Calculated properties

Mn2O6TiZr (No. 146), +1.5% equibiaxial strain in (0001)
functional: DFT (LDA)
unit-cell edge length a: 5.258 Å
length of lattice vector c: 13.71 Å
mass density: 5.235 g cm⁻³
mean nearest-neighbour (NN) spacing: 1.984 Å
minimum first-shell coordination distance d_min of Ti: 1.902 Å
longest Ti bond length in the first coordination shell: 2.073 Å